Calculated properties

crystal; space group; theory; result
Na2S3; C2/c; r²SCAN; "average atomic basin volume of sodium from Bader analysis 9.7 Å^3; average atomic basin volume of sulfur from Bader analysis 29.7 Å^3"
monoclinic Th(SO4)(TeO3); P2_1/c, monoclinic; r²SCAN+rVV10; "average atomic basin volume of thorium from Bader analysis 16.9 Å^3; average atomic basin volume of tellurium from Bader analysis 17.8 Å^3; average atomic basin volume of sulfur from Bader analysis 3.5 Å^3; average atomic basin volume of oxygen from Bader analysis 14.1 Å^3"
orthorhombic PtP2O6; Pmna, orthorhombic; r²SCAN; "average atomic basin volume of platinum from Bader analysis 23.3 Å^3; average atomic basin volume of phosphorus from Bader analysis 2.9 Å^3; average atomic basin volume of oxygen from Bader analysis 15.5 Å^3"
marcasite-type RuSb2; Pnnm; r²SCAN; "average atomic basin volume of ruthenium from Bader analysis 18.4 Å^3; average atomic basin volume of antimony from Bader analysis 23.1 Å^3"
orthorhombic SrHf4N6; Cmcm, orthorhombic; r²SCAN; "average atomic basin volume of strontium from Bader analysis 15.4 Å^3; average atomic basin volume of hafnium from Bader analysis 10.8 Å^3; average atomic basin volume of nitrogen from Bader analysis 14.2 Å^3"
orthorhombic Pb4Ti2Ta2O13; Imm2, orthorhombic; r²SCAN; "average atomic basin volume of lead from Bader analysis 21.1 Å^3; average atomic basin volume of titanium from Bader analysis 6.9 Å^3; average atomic basin volume of tantalum from Bader analysis 8.9 Å^3; average atomic basin volume of oxygen from Bader analysis 13.1 Å^3"
hexagonal LaIrSn; P-62m, hexagonal; r²SCAN; "average atomic basin volume of lanthanum from Bader analysis 20.9 Å^3; average atomic basin volume of iridium from Bader analysis 26.2 Å^3; average atomic basin volume of tin from Bader analysis 22.0 Å^3"
tetragonal KMnCl3; P4/mbm, tetragonal; r²SCAN+U; "average atomic basin volume of potassium from Bader analysis 22.0 Å^3; average atomic basin volume of manganese from Bader analysis 11.3 Å^3; average atomic basin volume of chlorine from Bader analysis 30.7 Å^3"
monoclinic VNiPd4; C2/m, monoclinic; r²SCAN; "average atomic basin volume of vanadium from Bader analysis 10.0 Å^3; average atomic basin volume of nickel from Bader analysis 11.6 Å^3; average atomic basin volume of palladium from Bader analysis 15.7 Å^3"
delafossite LuAgO2; -; r²SCAN; "average atomic basin volume of silver from Bader analysis 22.5 Å^3; average atomic basin volume of lutetium from Bader analysis 12.0 Å^3; average atomic basin volume of oxygen from Bader analysis 14.0 Å^3"
monoclinic CsCdVO4; P2_1, monoclinic; r²SCAN; "average atomic basin volume of cesium from Bader analysis 36.9 Å^3; average atomic basin volume of cadmium from Bader analysis 17.6 Å^3; average atomic basin volume of vanadium from Bader analysis 7.6 Å^3; average atomic basin volume of oxygen from Bader analysis 18.1 Å^3"
monoclinic AgBi2F8; C2/m, monoclinic; r²SCAN; "average atomic basin volume of silver from Bader analysis 15.5 Å^3; average atomic basin volume of bismuth from Bader analysis 16.6 Å^3; average atomic basin volume of fluorine from Bader analysis 13.1 Å^3"
C8H7BrN4; Pca21; r²SCAN+rVV10; "average atomic basin volume of carbon from Bader analysis 10.0 Å^3; average atomic basin volume of hydrogen from Bader analysis 6.3 Å^3; average atomic basin volume of nitrogen from Bader analysis 12.9 Å^3; average atomic basin volume of bromine from Bader analysis 37.9 Å^3"
SrMgGe; P4/nmm; r²SCAN; "average atomic basin volume of strontium from Bader analysis 22.0 Å^3; average atomic basin volume of magnesium from Bader analysis 7.5 Å^3; average atomic basin volume of germanium from Bader analysis 49.0 Å^3"
rhombohedral Ac2RhCl; R-3m, rhombohedral; r²SCAN+rVV10; "average atomic basin volume of actinium from Bader analysis 29.3 Å^3; average atomic basin volume of rhodium from Bader analysis 33.3 Å^3; average atomic basin volume of chlorine from Bader analysis 33.2 Å^3"
hexagonal Hf6PdSe2; P-62m, hexagonal; r²SCAN; "average atomic basin volume of hafnium from Bader analysis 17.5 Å^3; average atomic basin volume of palladium from Bader analysis 22.5 Å^3; average atomic basin volume of selenium from Bader analysis 23.5 Å^3"
Na3Sc2USe6; C2/m; r²SCAN; "average atomic basin volume of sodium from Bader analysis 9.6 Å^3; average atomic basin volume of scandium from Bader analysis 11.1 Å^3; average atomic basin volume of uranium from Bader analysis 21.8 Å^3; average atomic basin volume of selenium from Bader analysis 36.8 Å^3"
cubic Sr3LaBi3; P2_13, cubic; r²SCAN+rVV10; "average atomic basin volume of strontium from Bader analysis 21.7 Å^3; average atomic basin volume of lanthanum from Bader analysis 27.0 Å^3; average atomic basin volume of bismuth from Bader analysis 53.6 Å^3"
rhombohedral Ni3PdZn4; R-3m, rhombohedral; r²SCAN; "average atomic basin volume of nickel from Bader analysis 12.3 Å^3; average atomic basin volume of palladium from Bader analysis 16.2 Å^3; average atomic basin volume of zinc from Bader analysis 11.2 Å^3"
monoclinic Ba3Ag2Sn4; C2/m, monoclinic; r²SCAN; "average atomic basin volume of barium from Bader analysis 30.4 Å^3; average atomic basin volume of silver from Bader analysis 30.2 Å^3; average atomic basin volume of tin from Bader analysis 38.2 Å^3"
monoclinic Ra2BiCmO6; C2/m, monoclinic; r²SCAN; "average atomic basin volume of radium from Bader analysis 27.0 Å^3; average atomic basin volume of bismuth from Bader analysis 12.5 Å^3; mean Bader volume per curium atom 16.2 Å^3; average atomic basin volume of oxygen from Bader analysis 14.7 Å^3"
Ba3LaSn2O9; P-3m1; r²SCAN; "average atomic basin volume of barium from Bader analysis 23.9 Å^3; average atomic basin volume of lanthanum from Bader analysis 17.0 Å^3; average atomic basin volume of tin from Bader analysis 9.7 Å^3; average atomic basin volume of oxygen from Bader analysis 14.5 Å^3"
Pd6Cu5Ge; Immm; r²SCAN; "average atomic basin volume of palladium from Bader analysis 15.6 Å^3; average atomic basin volume of copper from Bader analysis 11.0 Å^3; average atomic basin volume of germanium from Bader analysis 12.2 Å^3"
Heusler LaAu2In; -; r²SCAN; "average atomic basin volume of lanthanum from Bader analysis 20.3 Å^3; average atomic basin volume of gold from Bader analysis 25.8 Å^3; average atomic basin volume of indium from Bader analysis 21.4 Å^3"